With binary-encounter-Bethe (BEB) theory on G0W0 levels//ωB97X-D3(BJ), we obtain for gaseous Si2 (name: disilicon) (remark: not checked against measurements) a total electron-impact ionization cross section Q_ion(8 eV) of 0.00603 Å², a total electron-impact ionization cross section Q_ion(10 eV) of 1.07 Å², a total electron-impact ionization cross section Q_ion(12 eV) of 2.35 Å², a total electron-impact ionization cross section Q_ion(15 eV) of 4.17 Å², a total electron-impact ionization cross section Q_ion(20 eV) of 6.39 Å² and a total electron-impact ionization cross section Q_ion(30 eV) of 8.48 Å².
With binary-encounter-Bethe (BEB) theory on G0W0 levels//ωB97X-D3(BJ), we obtain for gaseous TaCl2Br (name: bromodichlorotantalum) (remark: not checked against measurements; a ground state's spin is unsure) a total electron-impact ionization cross section Q_ion(8 eV) of 0.0526 Å², a total electron-impact ionization cross section Q_ion(10 eV) of 0.405 Å², a total electron-impact ionization cross section Q_ion(12 eV) of 1.00 Å², a total electron-impact ionization cross section Q_ion(15 eV) of 3.41 Å², a total electron-impact ionization cross section Q_ion(20 eV) of 7.55 Å² and a total electron-impact ionization cross section Q_ion(30 eV) of 12.5 Å².